r2SCAN+U predicts that MnFeVSb2(PO4)6 in R3 has a heat of formation of -2.25 eV/atom.
r2SCAN+U predicts that CuIn₃V₄O₁₆ in P2/m, No. 10 has a heat of formation of -2.04 eV/atom.
r2SCAN+U predicts that Cs15KLi16Co7O28(CO4) in P1 has a heat of formation of -1.63 eV/atom.
r²SCAN predicts that Sr23HgSi8O40 in P2 has a heat of formation of -3.14 eV/atom.
r²SCAN gives Hf₂GeN₄ in Fd3̄m, No. 227 a heat of formation of -1.18 eV/atom.
HSE gives CaAlSnN₃ in Pmc2₁, No. 26 a heat of formation of -0.75 eV/atom.
r²SCAN predicts that Pd₅Zn₂₁ in Fmm2, No. 42 has a heat of formation of -0.31 eV/atom.
r2SCANh gives AgZn₇Ta₁₆O₄₈ in C2/m, No. 12 a heat of formation of -2.75 eV/atom.
r2SCANh gives Bi₃Ge₅PoO₁₅(BO₃) in P1, No. 1 a heat of formation of -1.65 eV/atom.
r²SCAN predicts that Zr₃O₃N₂ in P1̄, No. 2 has a heat of formation of -2.88 eV/atom.
optB86b-vdW gives AgAu7(SeO3)8 in P-1 a heat of formation of -0.49 eV/atom.
r2SCAN+rVV10 gives BaTeSe₃ in Pnma, No. 62 a heat of formation of -0.94 eV/atom.
r²SCAN predicts that CsBiMoO5 in P2/c has a heat of formation of -1.92 eV/atom.
r²SCAN gives Be₃GePN₅ in C2, No. 5 a heat of formation of -0.99 eV/atom.
r²SCAN predicts that Co₁₇Ag₂₀GaGe₃ in P3̄, No. 147 has a heat of formation of 0.06 eV/atom.
r²SCAN gives Li₂Be₂O₃ in P4₃2₁2, No. 96 a heat of formation of -2.55 eV/atom.
r²SCAN gives V₅Ge₃ in I4/mcm, No. 140 a heat of formation of -0.42 eV/atom. In the lab, it shows a formation enthalpy of -331.8 kJ/mol (tetragonal, 298 K).
r2SCAN+U predicts that NdCuO₃ in R3̄c, No. 167 has a heat of formation of -2.22 eV/atom.
r²SCAN predicts that TlBiTiO4 in P21/c has a heat of formation of -2.06 eV/atom.
r²SCAN gives ThTcCoSi₂ in I4̄m2, No. 119 a heat of formation of -0.71 eV/atom.
r2SCAN+rVV10 predicts that In₃Sb₂ in P3̄m1, No. 164 has a heat of formation of 0.07 eV/atom.
r²SCAN predicts that Ga₅O₇(OH) in P6₃mc, No. 186 has a heat of formation of -1.97 eV/atom.
r²SCAN predicts that Ta₇Rh₂₄Pt₉ in P6̄m2, No. 187 has a heat of formation of -0.46 eV/atom.
r2SCAN+rVV10 predicts that Ge₉Te₂ in P4̄m2, No. 115 has a heat of formation of 0.01 eV/atom.
r2SCAN0 predicts that scheelite HfGeO₄ has a heat of formation of -2.89 eV/atom.
r²SCAN predicts that Cr₂Si in I4/mcm, No. 140 has a heat of formation of -0.10 eV/atom.
r2SCAN+rVV10 gives LiBaAgTe₂ in I4̄m2, No. 119 a heat of formation of -1.21 eV/atom.
r2SCAN+rVV10 predicts that Y₂ZnSe₄ in Fd3̄m, No. 227 has a heat of formation of -1.75 eV/atom.
r²SCAN gives LaNiIrAs₂ in P4/nmm, No. 129 a heat of formation of -0.91 eV/atom.
r²SCAN predicts that CaCoSi2 in Pbcm has a heat of formation of -0.52 eV/atom.
HSE predicts that NaTaMoO₆ in Cc, No. 9 has a heat of formation of -2.38 eV/atom.
HSE predicts that Y₂Ga₃Al₃(BO₃)₈ in P1, No. 1 has a heat of formation of -2.72 eV/atom.